Simulation summary

- magnesium oxide MgO, Li–N complex (Li_{Mg}–N_{O}), charge -1, spin 1/2, about C4v symmetry, nucleus: O with 1 Li at 2.04 Å and 5 Mg at 2.04 to 2.08 Å, 4.27 Å from the atom with the most spin: r2SCAN on HSE06 geometries ¹⁷O quadrupolar coupling constant C_Q 0.60 MHz, net spin within the atom's Voronoi cell 0.001 electrons
- monoclinic ZrO2, Nb–Si complex (Nb_{Zr}–Si_{Zr}), charge -1, spin 1, about C1 symmetry, nucleus: O with 3 Zr at 2.14 to 2.22 Å and 1 Nb at 2.21 Å, 2.21 Å from the atom with the most spin: r2SCAN on HSE06 geometries ¹⁷O quadrupolar coupling constant C_Q -1.24 MHz, net spin within the atom's Voronoi cell 0.053 electrons
- HfSiO4 (space group I4_1/amd), Ti dopant on a Hf site (Ti_{Hf}), charge +1, spin 1/2, about C1 symmetry, nucleus: O with 1 Si at 1.67 Å and 1 Hf at 2.13 Å, with the most spin: r2SCAN on HSE06 geometries ¹⁷O quadrupolar coupling constant C_Q -9.11 MHz, net spin within the atom's Voronoi cell 0.559 electrons
- low quartz (SiO2), S–H complex (S_{O}–H_{i}), charge 0, spin 1/2, about C1 symmetry, nucleus: O with 2 Si at 1.60 to 1.61 Å, 2.4 Å from the atom with the most spin: r2SCAN on HSE06 geometries (remark: this charge is never the stable one) ¹⁷O quadrupolar coupling constant C_Q -5.37 MHz, net spin within the atom's Voronoi cell 0.023 electrons
- polar orthorhombic HfO2 (space group Pca2_1), Si–Ta complex (Si_{Hf}–Ta_{Hf}), charge -2, spin 1/2, about C1 symmetry, nucleus: O with 2 Hf at 2.01 to 2.21 Å and 1 Ta at 2.09 Å, 2.09 Å from the atom with the most spin: PBEsol on HSE06 geometries (remark: the electron may be partly the host's own; the sign means little, as η is near 1) ¹⁷O quadrupolar coupling constant C_Q 1.49 MHz
- sapphire (Al2O3), Bi on Al's site, charge +1, spin 1/2, about C3 symmetry, nucleus: O with 3 Al at 1.84 to 1.98 Å and 1 Bi at 2.08 Å, 2.08 Å from the atom with the most spin, mean of 3 alike: r2SCAN on HSE06 geometries (remark: the sign means little, as η is near 1) ¹⁷O quadrupolar coupling constant C_Q 2.60 MHz
- HfZrO4 (space group Pc), Mg on Hf's site next to interstitial H, polar orthorhombic phase, Hf and Zr in alternate (001) planes, charge 0, spin 1/2, about C1 symmetry, nucleus: O with 2 Hf at 2.02 to 2.22 Å and 1 Zr at 2.17 Å, 2.59 Å from the atom with the most spin: r2SCAN on HSE06 geometries (remark: this charge is never the stable one) ¹⁷O quadrupolar coupling constant C_Q 1.77 MHz, net spin within the atom's Voronoi cell 0.092 electrons
- monoclinic Ga2O3, Nb dopant on a Ga site (Nb_{Ga}), charge +1, spin 1/2, on the Ga site with 6 O at a mean 2.00 Å, about Cs symmetry, nucleus: O with 3 Ga at 1.88 to 2.08 Å and 1 Nb at 2.14 Å, 2.14 Å from the atom with the most spin, mean of 2 alike: r2SCAN on HSE06 geometries ¹⁷O quadrupolar coupling constant C_Q -2.48 MHz, net spin within the atom's Voronoi cell 0.034 electrons